AmO2 (americium dioxide) in #136 by PBEsol+SOC => net magnetization 1.55 μB per atom
Pt3NiZn in Cmcm, spins ferromagnetic by optPBE-vdW => net magnetization 0.19 μB per atom